Simulation summary

Q: What does r²SCAN give for Cr₃Ge (Pm-3m, no. 221)?
A: The electronic DOS in a window of about ±0.2 eV centered on the Fermi energy is 1.105 states/eV per atom and the average electron speed at the Fermi level is 2.765 10⁵ m/s.

Task: estimate the PBEsol result for Hf₄CF₃ (Pm-3m, no. 221).
Answer: electronic DOS in a window of about ±0.2 eV centered on the Fermi energy 0.559 states/eV per atom

Task: estimate the PBEsol+SOC result for InLuY₂O (P4/mmm, no. 123) (at 15 GPa).
Answer: electronic DOS in a window of about ±0.2 eV centered on the Fermi energy 0.479 states/eV per atom

Q: What does r²SCAN give for Zn₂CuMg (P4/mmm, no. 123)?
A: The electronic DOS in a window of about ±0.2 eV centered on the Fermi energy is 0.210 states/eV per atom, the average electron speed at the Fermi level is 12.33 10⁵ m/s, the Drude plasma energy ħω_p averaged over directions is 8.022 eV, the in-plane Drude plasma frequency is 7.983 eV, the intraband plasma frequency ω_p (E ∥ c) is 8.098 eV and the ρ_0λ averaged over transport directions is 10.12 10⁻¹⁶ Ω m².

Q: What does HSE06 give for LuZrPd2Sb2 (P-3m1)?
A: The electronic DOS in a window of about ±0.2 eV centered on the Fermi energy is 0.376 states/eV per atom.

Q: What does HSE06 give for Cu₄Sc₃Si₂ (P-62m, no. 189) (constrained to the Sc₃Zn₄Si₂ lattice)?
A: The electronic DOS in a window of about ±0.2 eV centered on the Fermi energy is 0.414 states/eV per atom.

Task: estimate the PBEsol+U result for ordered Ba₀.₅Ca₀.₅Eu₂ (P4/mmm, no. 123).
Answer: electronic DOS in a window of about ±0.2 eV centered on the Fermi energy 1.332 states/eV per atom, spin polarization near E_F 28.25 % and highest spin magnetic moment among all atomic sites 6.899 μ_B

Q: What does LDA (VWN) give for Sc2HfGa5 (I4mm)?
A: The electronic DOS in a window of about ±0.2 eV centered on the Fermi energy is 0.494 states/eV per atom.